HSE06+SOC gives hole-type charge carriers in Cu2Mg2Sr3Sb4 (space group P-3m1) a Seebeck coefficient at 300 K (doping 1e+18 per cm³) of 310 μV/K, a Seebeck coefficient at 300 K (doping 1e+19 per cm³) of 136 μV/K and a Seebeck coefficient at 300 K (doping 1e+20 per cm³) of 33 μV/K.
r²SCAN+SOC gives holes in GaTaO4 (space group I41md) a Seebeck coefficient at 300 K (doping 1e+18 per cm³) of 577 μV/K, a Seebeck coefficient at 300 K (doping 1e+19 per cm³) of 379 μV/K, a Seebeck coefficient at 300 K (doping 1e+20 per cm³) of 190 μV/K and a Seebeck coefficient at 300 K (doping 1e+21 per cm³) of 56 μV/K.
HSE06+SOC gives hole-type charge carriers in Mg5Te4S (space group I-4m2) a Seebeck coefficient at 300 K (doping 1e+18 per cm³) of 470 μV/K, a Seebeck coefficient at 300 K (doping 1e+19 per cm³) of 280 μV/K, a Seebeck coefficient at 300 K (doping 1e+20 per cm³) of 137 μV/K and a Seebeck coefficient at 300 K (doping 1e+21 per cm³) of 54 μV/K.
r²SCAN+SOC gives hole-type charge carriers in Ti2HfMg3N6 (space group C2/m) (remark: The undoped crystal's own electrons and holes change the coefficient by 10 μV/K or more up to 10¹⁹ per cm³ at 900 K, and the second set's often at heavier doping and lower temperature too. Those values hang on the gap, and on giving electrons and holes the same relaxation time. r2SCAN usually makes a gap too narrow. HSE06 gives these bands a gap of 1.49 eV) a Seebeck coefficient at 300 K (doping 1e+18 per cm³) of 492 μV/K, a Seebeck coefficient at 300 K (doping 1e+19 per cm³) of 300 μV/K, a Seebeck coefficient at 300 K (doping 1e+20 per cm³) of 136 μV/K and a Seebeck coefficient at 300 K (doping 1e+21 per cm³) of 68 μV/K.
HSE06+SOC gives hole-type charge carriers in Zn2MgS3 (space group Cmc2_1) a Seebeck coefficient at 300 K (doping 1e+18 per cm³) of 583 μV/K, a Seebeck coefficient at 300 K (doping 1e+19 per cm³) of 386 μV/K, a Seebeck coefficient at 300 K (doping 1e+20 per cm³) of 204 μV/K and a Seebeck coefficient at 300 K (doping 1e+21 per cm³) of 77 μV/K.
HSE06+SOC predicts that electron transport in CaSrS2 (space group R-3m) has a Seebeck coefficient at 300 K (doping 1e+18 per cm³) of -494 μV/K, a Seebeck coefficient at 300 K (doping 1e+19 per cm³) of -298 μV/K, a Seebeck coefficient at 300 K (doping 1e+20 per cm³) of -124 μV/K and a Seebeck coefficient at 300 K (doping 1e+21 per cm³) of -31 μV/K.
HSE06+SOC gives electrons in Mg5TeSe4 (space group I-4m2) a Seebeck coefficient at 300 K (doping 1e+18 per cm³) of -297 μV/K, a Seebeck coefficient at 300 K (doping 1e+19 per cm³) of -123 μV/K and a Seebeck coefficient at 300 K (doping 1e+20 per cm³) of -31 μV/K.
HSE06+SOC predicts that holes in W3MoSe4S4 (space group P-6m2) has a Seebeck coefficient at 300 K (doping 1e+18 per cm³) of 404 μV/K, a Seebeck coefficient at 300 K (doping 1e+19 per cm³) of 207 μV/K, a Seebeck coefficient at 300 K (doping 1e+20 per cm³) of 55 μV/K and a Seebeck coefficient at 300 K (doping 1e+21 per cm³) of 29 μV/K.
HSE06+SOC gives electron transport in beta-molybdenum disilicide a Seebeck coefficient at 300 K (doping 1e+18 per cm³) of -481 μV/K, a Seebeck coefficient at 300 K (doping 1e+19 per cm³) of -286 μV/K, a Seebeck coefficient at 300 K (doping 1e+20 per cm³) of -114 μV/K and a Seebeck coefficient at 300 K (doping 1e+21 per cm³) of -33 μV/K.
r²SCAN+SOC gives holes in GaGeAsSe (space group P3m1) (remark: The undoped crystal's own electrons and holes change the coefficient by 10 μV/K or more up to 10¹⁸ per cm³ at 900 K, and the second set's often at heavier doping and lower temperature too. Those values hang on the gap, and on giving electrons and holes the same relaxation time. r2SCAN usually makes a gap too narrow. HSE06 gives these bands a gap of 1.10 eV) a Seebeck coefficient at 300 K (doping 1e+18 per cm³) of 394 μV/K, a Seebeck coefficient at 300 K (doping 1e+19 per cm³) of 206 μV/K and a Seebeck coefficient at 300 K (doping 1e+20 per cm³) of 68 μV/K.
HSE06+SOC predicts that electron transport in BaNpO4(OH)·H2O (space group P-1) (remark: The electrons are so heavy that they may hop rather than move in bands, which the calculation assumes) has a Seebeck coefficient at 300 K (doping 1e+18 per cm³) of -771 μV/K, a Seebeck coefficient at 300 K (doping 1e+19 per cm³) of -573 μV/K, a Seebeck coefficient at 300 K (doping 1e+20 per cm³) of -373 μV/K and a Seebeck coefficient at 300 K (doping 1e+21 per cm³) of -166 μV/K.
HSE06+SOC predicts that hole-type charge carriers in InMg2AgSe4 (space group I-42m) has a Seebeck coefficient at 300 K (doping 1e+18 per cm³) of 562 μV/K, a Seebeck coefficient at 300 K (doping 1e+19 per cm³) of 366 μV/K, a Seebeck coefficient at 300 K (doping 1e+20 per cm³) of 187 μV/K and a Seebeck coefficient at 300 K (doping 1e+21 per cm³) of 73 μV/K.
HSE06+SOC predicts that hole-type charge carriers in RbLuS2O8 (space group P2/c) (remark: The holes are so heavy that they may hop rather than move in bands, which the calculation assumes) has a Seebeck coefficient at 300 K (doping 1e+18 per cm³) of 783 μV/K, a Seebeck coefficient at 300 K (doping 1e+19 per cm³) of 584 μV/K, a Seebeck coefficient at 300 K (doping 1e+20 per cm³) of 386 μV/K and a Seebeck coefficient at 300 K (doping 1e+21 per cm³) of 193 μV/K.
HSE06+SOC predicts that electrons in Sb2Se3 (space group C2/m) has a Seebeck coefficient at 300 K (doping 1e+18 per cm³) of -368 μV/K, a Seebeck coefficient at 300 K (doping 1e+19 per cm³) of -198 μV/K, a Seebeck coefficient at 300 K (doping 1e+20 per cm³) of -108 μV/K and a Seebeck coefficient at 300 K (doping 1e+21 per cm³) of -19 μV/K.
r²SCAN+SOC predicts that holes in C6H12CaO14P2 (space group P-1) (remark: The holes are so heavy that they may hop rather than move in bands, which the calculation assumes) has a Seebeck coefficient at 300 K (doping 1e+18 per cm³) of 794 μV/K, a Seebeck coefficient at 300 K (doping 1e+19 per cm³) of 595 μV/K, a Seebeck coefficient at 300 K (doping 1e+20 per cm³) of 396 μV/K and a Seebeck coefficient at 300 K (doping 1e+21 per cm³) of 195 μV/K.
r²SCAN+SOC predicts that hole-type charge carriers in BiLaO2Te (space group I4mm) (remark: The undoped crystal's own electrons and holes change the coefficient by 10 μV/K or more up to 10¹⁸ per cm³ at 600 K and up to 10¹⁹ at 900 K, and the second set's often at heavier doping and lower temperature too. Those values hang on the gap, and on giving electrons and holes the same relaxation time. r2SCAN usually makes a gap too narrow. HSE06 gives these bands a gap of 1.01 eV) has a Seebeck coefficient at 300 K (doping 1e+18 per cm³) of 665 μV/K, a Seebeck coefficient at 300 K (doping 1e+19 per cm³) of 468 μV/K, a Seebeck coefficient at 300 K (doping 1e+20 per cm³) of 281 μV/K and a Seebeck coefficient at 300 K (doping 1e+21 per cm³) of 107 μV/K.